transition-state theory on PBEsol with r2SCAN+rVV10's prefactor predicts that a lone niobium adatom on monolayer WSe2 (remark: the same calculation in r2SCAN+rVV10 missed its lab check on barriers; a closer site of lower spin may have been missed; the adatom is metastable, as it's lower once it enters or rearranges the surface) has a k_hop per path along the easiest direction (T = 25 °C) of 18 s⁻¹, a k_hop per path along the easiest direction (T = 100 °C) of 4100 s⁻¹, a k_hop per path along the easiest direction (T = 250 °C) of 2e+06 s⁻¹ and a k_hop per path along the easiest direction (T = 400 °C) of 6.1e+07 s⁻¹.